Simulation summary

A neutral Se-on-S antisite in Be2Zn4SSe5 (space group P3m1) (48-atom cell, from the pure elements) was studied in AM05 (remark: doubtful: it includes the strain energy of another functional's geometry), where its E_form equals 0.2 eV.
Within r2SCAN+rVV10, the neutral V(Ir) defect in rhombohedral BaIr intermetallic (space group R-3m) (Ba-rich limit, 28-atom supercell) (remark: doubtful: it includes the strain energy of another functional's geometry) is found to have an E_form of 0.9 eV.
Within DFT-PBEsol, the neutral As(i) defect in monoclinic Ga3AlN3As (space group Pm) (32-atom host supercell, chemical potentials taken from the elemental phases) is found to have an E_form of 3.6 eV.
A neutral Ge vacancy (site 2 of 4) in Ti4Pt3NiGe4 (space group R3m) (36-atom cell, from the pure elements) was studied in vdW-DF2 (remark: doubtful: it includes the strain energy of another functional's geometry), where its E_form equals 2.3 eV.
Within DFT-r2SCAN, the neutral V(Fe) defect in orthorhombic tantalum iron arsenide TaFeAs (space group Pnma) (24-atom host supercell, chemical potentials taken from the elemental phases) is found to have an E_form of 0.1 eV.
The neutral V(Pb) defect in triclinic magnesium lead tin sulfide MgPb2SnS4 (space group P-1) (32-atom host supercell, chemical potentials taken from the elemental phases) was studied in PET-OMat-S (machine-learned potential), where its E_form equals 1.2 eV.
The neutral In(Zn) defect (4-fold site) in tetragonal La2Zn3InAl4 intermetallic (space group P-4m2) (30-atom host supercell, chemical potentials taken from the elemental phases) was studied in PET-MAD-S 1.6 (machine-learned potential), where its E_form equals 0.0 eV.
The neutral H(i) defect in triclinic cesium tin gallium fluoride CsSnGaF6 (space group P1) (27-atom host supercell, chemical potentials taken from the elemental phases) was studied in DFT-r2SCAN (remark: doubtful: it includes the strain energy of another functional's geometry), where its E_form equals 1.7 eV.
The neutral V(Hf) defect in trigonal Hf3Ta2Ga3 intermetallic (space group P-31m) (48-atom host supercell, chemical potentials taken from the elemental phases) was studied in DFT-r2SCAN, where its E_form equals 4.4 eV.
Within DFT-HSE06, the neutral V(Ti) defect (13-fold site) in orthorhombic hafnium titanium nitride HfTi3N (space group Pmn21) (30-atom host supercell, chemical potentials taken from the elemental phases) (remark: doubtful: it includes the strain energy of another functional's geometry) is found to have an E_form of 3.3 eV.
Within vdW-DF2, the neutral Mo(Al) defect (next to 10 Mo and 2 Nb) in tetragonal Nb3Mo9Al4 intermetallic (space group P-4m2) (32-atom host supercell, chemical potentials taken from the elemental phases) (remark: doubtful: it includes the strain energy of another functional's geometry) is found to have an E_form of 1.5 eV.
Within DFT-PBEsol, a neutral Zn-on-As antisite (5-fold site) in Ba2Pd4ZnAs3 (space group P-4m2) (30-atom cell, from the pure elements) is found to have an E_form of 0.9 eV.